Q: What does rev-vdW-DF2 give for Mo(PF3)6 adsorbed on Si-terminated Mo3Si(110) precovered with 8.9 Si per nm² (2.03 nm² cell)?
A: The longest intra-adsorbate Mo-P bond length is 2.38 Å and the longest intra-adsorbate F-P bond length is 1.58 Å.